DFT results

| compound | space group | case | method | remark | bulk modulus [GPa] |
|---|---|---|---|---|---|
| Al₅CoIr₄ | P4/mmm | - | SevenNet-0 (machine-learned potential) | - | 193 |
| Hf2V3Rh | R-3m | - | HSE | - | 191 |
| Mo₂Ta₂W₃ | R3̄m | - | PET-OMat-S (machine-learned potential) | - | 253 |
| Ca₂F₂Se | P3̄m1 | at the lattice parameters of Ca₂SF₂ | GGA-PBEsol | - | 86 |
| Cd₃Cl₃Sb | Pm3̄m | at the lattice parameters of Cd₃SbBr₃ | GGA-PBEsol | - | 34 |
| AlInSe₂ | R3̄m | - | GGA-PBEsol | - | 53 |
| SrZnO2 | P4/mmm | - | GGA-PBEsol | - | 109 |
| full-Heusler AlRu₂Ti | - | - | GGA-PBEsol | - | 229 |
| CuFSeSr | P4/nmm | - | r²SCAN | - | 67 |
| AlGaIn₂P₄ | P3m1 | - | GGA-PBEsol | - | 74 |
| SeTe₄Zn₅ | I4̄ | - | GGA-PBEsol | - | 53 |
| GaMn₃ | Pm3̄m | - | r²SCAN | doubtful: the cell is unstable against strain in DFT | 107 |